AsI3 (R-3): calculated and measured properties

Density. Calculations give 5.3 g/cm³ with HSE06+D3, 5.225 g/cm³ with PBE+D3(BJ), 5.13 g/cm³ with rev-vdW-DF2, 4.904 g/cm³ with r2SCAN+D3(BJ) and 5.01 g/cm³ with r2SCAN+rVV10. Experiment gives 4.73 g/cm³ (hexagonal, 298 K) and 4.69 g/cm³ (298 K).

Lattice constant c. Calculations give 23.11 Å with HSE06, 21.81 Å with r²SCAN, 20.98 Å with r2SCAN+D4, 23.39 Å with PBE0, 21.62 Å with r2SCAN-L, 22.27 Å with r2SCAN0, 21.52 Å with MS2, 19.96 Å with HSE06+D3, 20.71 Å with HSEsol, 20.42 Å with r2SCAN+rVV10, 20.66 Å with r2SCAN+D3(BJ), 22.05 Å with vdW-DF2, 20.01 Å with PBE+D3(BJ) and 22.08 Å with r2SCANh. Measurements give 21.38 Å (DO5), 21.39 Å (BiI3 type, rhombohedral, hexagonal axes) and 21.36 Å (trigonal, D0_5 type).

Static dielectric constant. Calculations give 19.11 with PBE+D3(BJ). Measurements give 5.4 (D0_5, trigonal, at 375 MHz) and 5.38 (291 K, at 375 MHz).